Computed values

1. molybdenite (MoS₂) (space group P6₃/mmc), N(S)-Nb(Mo), 2H, expt. lattice, 0 charge state: DFT-r2SCAN (remark: such values missed their lab check, which had only other elements) Mo 3d core-electron binding energy shift ΔCEBE referenced to defect-free bulk (initial-state model, mean of 2 atoms at a distance of 2.4 Å from the defect centre) -0.08 eV, initial-state S 2p BE shift vs. pristine bulk (one atom, 2.4 Å from defect center) -0.50 eV, S 2p core-electron binding energy shift ΔCEBE referenced to defect-free bulk (initial-state model, mean of 2 atoms at a distance of 2.7 Å from the defect centre) -0.32 eV, S 2p core-electron binding energy shift ΔCEBE referenced to defect-free bulk (initial-state model, mean of 2 atoms at a distance of 3.2 Å from the defect centre) -0.34 eV, Mo 3d core-electron binding energy shift ΔCEBE referenced to defect-free bulk (initial-state model, mean of 2 atoms at a distance of 3.4 Å from the defect centre) -0.14 eV, S 2p core-electron binding energy shift ΔCEBE referenced to defect-free bulk (initial-state model, mean of 2 atoms at a distance of 3.4 Å from the defect centre) -0.15 eV